Q: What does rev-vdW-DF2 give for an ordered monolayer of the silanetriol C6H8O3Si (O-H* + R-Si(OH)3 → O-Si(OH)2R* + H2O, R = phenyl) on hydroxylated m-ZrO₂(1̄11), 4.5 bridging OH groups per nm² (4.51 × 10¹⁴ molecules/cm², 2 per cell) (remark: this kind of calculation missed its lab check; the silanes aren't cross-linked; includes a rearrangement of the surface)?
A: The d_SAM (top uncoated-surface atom to top adsorbate atom, excl. H) is 5.6 Å.

Task: estimate the rev-vdW-DF2 result for an ordered monolayer of the sulfonic acid C12H26O3S (R-SO3H → RSO3* + ½ H2, R = dodecyl) on bare Ni(111) substrate (4.81 × 10¹⁴ molecules/cm², 1 per cell) (remark: this kind of calculation missed its lab check).
Answer: d_SAM (top uncoated-surface atom to top adsorbate atom, excl. H) 16.4 Å

Q: What does rev-vdW-DF2 give for an ordered monolayer of the carboxylic acid C9H18O2 (R-COOH → RCOO* + ½ H2, R = octyl) on bare Ir(111) substrate (3.93 × 10¹⁴ molecules/cm², 1 per cell) (remark: this kind of calculation missed its lab check)?
A: The d_SAM (top uncoated-surface atom to top adsorbate atom, excl. H) is 10.0 Å.

Task: estimate the rev-vdW-DF2 result for an ordered monolayer of the alkyne C10H18 (R-C≡CH → RCC* + ½ H2, R = octyl) on clean RuAl(110) surface (5.32 × 10¹⁴ molecules/cm², 2 per cell) (remark: this kind of calculation missed its lab check; r2SCAN+rVV10's magnetism here may be an artefact).
Answer: d_SAM (top uncoated-surface atom to top adsorbate atom, excl. H) 12.0 Å

Task: estimate the rev-vdW-DF2 result for an ordered monolayer of C6H6O (R-OH → RO* + ½ H2, R = phenyl) on bare Ta(110) substrate (4.35 × 10¹⁴ molecules/cm², 2 per cell) (remark: this kind of calculation missed its lab check; a ring has leant over, and binds through its carbons).
Answer: d_SAM (top uncoated-surface atom to top adsorbate atom, excl. H) 4.1 Å

Q: What does rev-vdW-DF2 give for an ordered monolayer of the amine C18H39N (R-NH2 → RNH2*, R = octadecyl) on bare Ti(0001) substrate (4.49 × 10¹⁴ molecules/cm², 1 per cell) (remark: this kind of calculation missed its lab check; r2SCAN+rVV10's magnetism here may be an artefact; without spin, though the layer may be magnetic)?
A: The d_SAM (top uncoated-surface atom to top adsorbate atom, excl. H) is 20.3 Å.

Q: What does rev-vdW-DF2 give for an ordered monolayer of the sulfonic acid C8H18O3S (R-SO3H → RSO3* + ½ H2, R = octyl) on bare Rh(111) (4.02 molecules per nm², 1 per cell) (remark: this kind of calculation missed its lab check)?
A: The d_SAM (top uncoated-surface atom to top adsorbate atom, excl. H) is 10.5 Å.

Q: What does rev-vdW-DF2 give for an ordered monolayer of the phosphonic acid C6H7O3P (R-PO(OH)2 → RPO3H* + H*, R = phenyl, H* on a surface anion) on clean MgO(100) surface (4.55 × 10¹⁴ molecules/cm², 2 per cell) (remark: this kind of calculation missed its lab check; protons moved, so the layer isn't quite the equation's product; the molecules pull a cation off the surface, and may etch it)?
A: The d_SAM (top uncoated-surface atom to top adsorbate atom, excl. H) is 7.2 Å.

Q: What does rev-vdW-DF2 give for an ordered monolayer of the carboxylic acid C9H18O2 (R-COOH → RCOO* + H*, R = octyl, H* on a surface anion) on bare tetragonal SrTiO3(001), TiO2-ended (3.3 × 10¹⁴ molecules/cm², 1 per cell) (remark: this kind of calculation missed its lab check)?
A: The d_SAM (top uncoated-surface atom to top adsorbate atom, excl. H) is 8.4 Å.

Q: What does rev-vdW-DF2 give for an ordered monolayer of the thiol C8H18S (R-SH → RS* + ½ H2, R = octyl) on bare Al(111) (4.15 molecules per nm², 2 per cell) (remark: this kind of calculation missed its lab check)?
A: The d_SAM (top uncoated-surface atom to top adsorbate atom, excl. H) is 9.9 Å.

Q: What does rev-vdW-DF2 give for an ordered monolayer of the phosphonic acid C6H2F5O3P (R-PO(OH)2 → RPO3H* + H*, R = pentafluorophenyl, H* on a surface anion) on clean GaN(101̄0) surface (2.43 × 10¹⁴ molecules/cm², 2 per cell) (remark: this kind of calculation missed its lab check; protons moved, so the layer isn't quite the equation's product)?
A: The d_SAM (top uncoated-surface atom to top adsorbate atom, excl. H) is 7.6 Å.

Q: What does rev-vdW-DF2 give for an ordered monolayer of the thiol C4H10S (R-SH → RS* + ½ H2, R = butyl) on unpassivated tetragonal W₂N(001) slab with the β-Mo₂N structure (5.46 × 10¹⁴ molecules/cm², 1 per cell) (remark: this kind of calculation missed its lab check)?
A: The d_SAM (top uncoated-surface atom to top adsorbate atom, excl. H) is 6.5 Å.

Task: estimate the rev-vdW-DF2 result for an ordered monolayer of the thiol C18H38S (R-SH → RS* + ½ H2, R = octadecyl) on bare Cu(110) substrate (4.46 × 10¹⁴ molecules/cm², 2 per cell) (remark: this kind of calculation missed its lab check; without the metal adatoms that real thiolates bind).
Answer: d_SAM (top uncoated-surface atom to top adsorbate atom, excl. H) 18.9 Å

Task: estimate the rev-vdW-DF2 result for an ordered monolayer of the sulfonic acid C8H18O3S (R-SO3H → RSO3* + H*, R = octyl, H* on a surface anion) on unpassivated (101̄0) face of wurtzite ZnO (2.98 × 10¹⁴ molecules/cm², 1 per cell) (remark: this kind of calculation missed its lab check).
Answer: d_SAM (top uncoated-surface atom to top adsorbate atom, excl. H) 8.7 Å

Task: estimate the rev-vdW-DF2 result for an ordered monolayer of the carboxylic acid C7H6O2 (R-COOH → RCOO* + H*, R = phenyl, H* on a surface anion) on bare rutile SnO2(110) (4.66 molecules per nm², 2 per cell) (remark: this kind of calculation missed its lab check; sensitive to the slab's thickness).
Answer: d_SAM (top uncoated-surface atom to top adsorbate atom, excl. H) 5.4 Å

Task: estimate the rev-vdW-DF2 result for an ordered monolayer of the carboxylic acid C9H18O2 (R-COOH → RCOO* + ½ H2, R = octyl) on clean NiAl(110) surface (3.46 × 10¹⁴ molecules/cm², 2 per cell) (remark: this kind of calculation missed its lab check).
Answer: d_SAM (top uncoated-surface atom to top adsorbate atom, excl. H) 9.1 Å